First-principles data

DFT-PBEsol predicts that a (100)-oriented surface of tetragonal Co8Rh [I4/mmm] (thickness t = 14.9 Å) has a density of states within about 0.2 eV of the Fermi level of 1.207 states/eV per atom, a spin polarisation near the Fermi level of -59.99 % and a largest spin moment on one atom of 1.907 μB.
HSEsol predicts that trigonal Co3GaMn2 [P-3m1] has a density of states within about 0.4 eV of the Fermi level of 0.377 states/eV per atom, a spin polarisation near the Fermi level of -24.03 % and a largest spin moment on one atom of 3.540 μB.
DFT-PBEsol predicts that the (11-20) surface of InScO3 [P63/mmc] (3.4 Å film) has a mean distance to the nearest neighbour of 2.003 Å, a distance between the film's outermost nuclei of 2.086 Å and a shortest distance between two atoms of 1.894 Å.
hybrid DFT (HSE06) gives the neutral Sc vacancy (VSc) (site 1 of 3) in monoclinic O6Sc3Zr [P21/m] (40-atom simulation cell) a density of states within about 0.4 eV of the Fermi level of 0.042 states/eV per atom.
MACE-MPA-0 (machine-learned potential) gives tetragonal Cu2Pt2Y [I4/mmm] (remark: without LO-TO splitting) a highest zone-center phonon of 186 cm⁻¹.
DFT (LDA) gives the (10-10) surface of Ca3ZnAl3Sn2 [P-62m] (12.6 Å film) (remark: doubtful: it includes the strain energy of another functional's geometry) a surface energy of 0.9 J/m².
DFT-PBEsol predicts that a Si atom occupying a Ge lattice site (SiGe) in tetragonal GeHgSb2 [I-42d] (1 out of 10) has a density of states within about 0.4 eV of the Fermi level of 0.137 states/eV per atom.
Experimentally, CaO2 (CaC2 type, I4/mmm) has a formation enthalpy of -157.5 kcal/mol, or -2.277 eV/atom (298 K). MACE-MPA-0 (machine-learned potential) predicts that orthorhombic CaO2 [Pna21] has a formation energy of -2.1 eV per atom.
PBEsol+D3 gives monoclinic Ba5BiO2Sb [Cm] a volume of 33 Å³ per atom.
DFT (LDA) gives a (100)-oriented surface of orthorhombic Co2NiSi5V [Imm2] (thickness t = 7.5 Å) a density of states within about 0.2 eV of the Fermi level of 0.405 states/eV per atom.
DFT (r2SCAN) gives tetragonal AlNi6Zr [P4/mmm] a lattice constant a of 3.664 Å and a lattice constant c of 7.069 Å.
DFT (LDA) predicts that monoclinic As2Ga3In5P6 [Pm] has a theoretical gap between filled and empty levels of 0.062 eV.
hybrid DFT (HSE06) predicts that a Ti atom occupying a Zr lattice site (TiZr) in rhombohedral P2ScZr [R-3m] (1 out of 7) has a density of states within about 0.4 eV of the Fermi level of 0.316 states/eV per atom.
hybrid DFT (HSE06) gives a (110)-oriented surface of tetragonal AlInP2 [I-42d] (thickness t = 8.0 Å) an ionization energy of 6.0 eV.
MACE-MPA-0 (machine-learned potential) predicts that a (001)-oriented surface of orthorhombic C2UW [Pnma] (thickness t = 16.5 Å) has a surface energy of 2.9 J/m².
DFT-PBEsol gives a (110)-oriented surface of monoclinic F4O2Rb2Te [C2/m] (thickness t = 20.7 Å) an electron affinity of 2.7 eV.
hybrid DFT (HSE06) predicts that a (100)-oriented surface of monoclinic Ag2Au6Zn3 [C2/m] (thickness t = 9.2 Å) has a work function of 4.5 eV.
DFT-PBEsol gives TbIr2B2 [Fddd] a volume of 14 Å³ per atom.
hybrid DFT (HSE06) predicts that PdNi2B [Cmcm] has a density of states within about 0.2 eV of the Fermi level of 0.385 states/eV per atom.
r2SCAN+SOC gives tetragonal Ag5Au2Cu [I4/mmm] (remark: doubtful: it includes the strain energy of another functional's geometry) a formation energy of 0.0 eV per atom.
Experimentally, Si0.5Ge0.5 (alloy, amorphous) has an optical gap of 1.43 eV (film, hydrogenated a-Si,Ge:H, about 50 at.% Ge, magnetron sputtered, Tauc plot). DFT-PBEsol predicts that SiGe [P-4m2] has a theoretical widest gap near the Fermi level of 0.295 eV and a theoretical gap between filled and empty levels of 0.295 eV.
DFT (r2SCAN) predicts that a neutral Nb-on-Ta antisite in TaNbW6 [P4/mmm] (32-atom cell, from the pure elements) has a formation energy of 0.1 eV.
MACE-MPA-0 (machine-learned potential) gives monoclinic AgI3Na2 [C2/m] a volume of 33 Å³ per atom.
PET-OMat-S (machine-learned potential) predicts that a (100)-oriented surface of tetragonal NiPt3 [I4/mmm] (thickness t = 5.7 Å) has a surface energy of 2.0 J/m².